First-principles data

* Mn2Fe in C2/c, (001) surface, 5.9 Å film: MACE-MPA-0 (machine-learned potential) surface energy 2.74 J/m2
* Cd3 Zr1 in Pm-3m, #221, (111) slab, 15.0 Å thin film: PBEsol surface energy 1.21 J/m2
* Co16 Fe1 Mo1 in C2/m, #12: HISS (remark: doubtful: it includes the strain energy of another functional's geometry) energy of mixing from FeCo8 and MoCo8 in the I4/mmm structure -18.74 meV/atom
* Pd3 Se4 in I41/amd, #141, substitutional Cl impurity at the Se site, 1 in every 16 substituted: BEEF-vdW density of states within about 0.4 eV of the Fermi level 0.586 states/eV per atom
* Au3 Yb5 in I4/mcm, #140, neutral Au self-interstitial, 32-atom host supercell: r2SCAN largest shift of a host atom 0.928 Å
* TiVN in P4/nmm: PBEsol density of states within about 0.2 eV of the Fermi level 0.467 states/eV per atom
* As4 Ga1 In4 N1 in I-4, #82, neutral In-on-As antisite defect, 30-atom simulation cell, with respect to the elemental phases: SevenNet-0 (machine-learned potential) formation energy 1.18 eV
* Ge1 Ir1 Ti1 in Pnma, #62, neutral C interstitial defect, 24-atom simulation cell, with respect to the elemental phases: LDA (remark: doubtful: it includes the strain energy of another functional's geometry) formation energy 1.26 eV